DFT results

crystal & space group & case & theory & remark & result \\
\hline
ordered MgPbTe₀.₂₅S₀.₇₅Se & P1, #1 & - & r2SCAN & - & average electron effective mass 0.43 m_0 \\
ordered Zr₀.₇₅Ti₀.₂₅NiGe & P4̄3m, #215 & - & HSE06 & - & mean atomic volume 16.2 Å^3/atom \\
NbMo₃Al₂C₂ & P3m1, #156 & - & LDA & - & near-Fermi-level density of states (DOS, window half-width ≈ 0.4 eV) 0.521 states/eV per atom \\
ordered TiVGe₀.₅Si₀.₅ & P4mm, #99 & Ta atom occupying a vanadium lattice site (Ta_V), 1 in 8 & HSE06 & - & substitution energy E_sub 0.54 eV \\
WMo₂Ge₆ (010) surface & Fmmm, #69 & 8.2 Å film & LDA & - & vacuum work function 4.61 eV \\
Sn3GeS6SeTe & Cm & - & PBEsol & - & mean atomic volume 23.6 Å^3/atom \\
MgPd2Ga & P63/mmc & neutral Mg vacancy, 32-atom cell & r2SCAN & - & near-Fermi-level density of states (DOS, window half-width ≈ 0.4 eV) 0.368 states/eV per atom \\
In7AlP8 & Fmm2 & neutral O interstitial, 32-atom cell & r2SCAN & - & max. displacement of host atoms 0.527 angstrom \\
1T-tantalum(IV) sulfide & - & vanadium atom occupying a Ta lattice site, 1 in 9 & r2SCAN & doubtful: it includes the strain energy of another functional's geometry & substitution energy E_sub -0.25 eV \\
Zr₂Sn (100) surface & Pnma, #62 & 11.8 Å film & mTASK & - & calculated bandgap 0.00 eV \\
Cu2CdSnS4 & Pmn21 & Zn substituting for Cd, 1 in 4 & PBE0 & - & calculated energy separation between the highest filled and lowest empty states 1.968 eV \\
YZnGa & P63mc & - & r2SCAN & - & near-Fermi-level density of states (DOS, window half-width ≈ 0.4 eV) 0.196 states/eV per atom \\
Ag₃Te (101̄0) surface & P6₃/mmc, #194 & 10.7 Å film & PET-MAD-S 1.6 (machine-learned potential) & - & E_surf 0.36 J/m² \\
Ba₃IrO₆ & C2/m, #12 & - & PBEsol & not the ground state & E_form -2.08 eV atom⁻¹ \\
TaWNi₁₂Ga₂ & I4/mmm, #139 & - & LDA & - & near-Fermi-level density of states (DOS, window half-width ≈ 0.4 eV) 0.551 states/eV per atom \\
D024 TiPt₃ & - & Mg atom occupying a Ti lattice site (Mg_Ti) (site 2 of 2), 1 in 12 & HSE06 & - & substitution energy E_sub 0.54 eV \\
AuGaS₂ (010) surface & Cc, #9 & 4.2 Å film & rev-vdW-DF2 & - & VBM depth below vacuum 5.73 eV \\
Ta₄Mo₂Zn₃Ga & Amm2, #38 & - & PBEsol & doubtful: the cell and its end members may not have kept one structure & excess enthalpy over a mechanical mixture of P4/mbm Ta₂MoGa₂ and P4/mbm Ta₂MoZn₂ -23.74 meV/atom \\
In₅N₂PAs₂ & Imm2, #44 & - & SevenNet-0 (machine-learned potential) & - & mean atomic volume 22.5 Å^3/atom \\
ordered In₀.₈₇₅Al₀.₁₂₅ & Fm3̄m, #225 & neutral vacancy on the In sublattice (V_In) (next to 2 Al and 10 In), 32-atom cell, Al-rich & r2SCAN+SOC & doubtful & formation energy 0.00 eV \\
Sr₂In & P31m, #157 & Hg atom occupying an In lattice site (Hg_In) (6-fold site), 1 in 9 & r2SCAN & - & substitution energy E_sub 0.03 eV \\
ordered Cs₀.₅K₀.₅MgSb & P4mm, #99 & neutral vacancy on the Sb sublattice (V_Sb) (site 2 of 2), 24-atom cell, from the pure elements & HSE06 & doubtful: it includes the strain energy of another functional's geometry & formation energy 3.52 eV \\
In₂Al₂N₃As & Pm, #6 & neutral vacancy on the Al sublattice (V_Al) (site 3 of 4), 32-atom cell & r2SCAN+D3(BJ)-ATM & doubtful & near-Fermi-level density of states (DOS, window half-width ≈ 0.4 eV) 0.177 states/eV per atom \\
Nb₅SiAs₂ & C2/c, #15 & neutral antisite Nb on the As sublattice (Nb_As), 32-atom cell & PBEsol & doubtful: it relaxed to a cell whose proportions differ from the given one's by over 8% & near-Fermi-level density of states (DOS, window half-width ≈ 0.4 eV) 0.575 states/eV per atom \\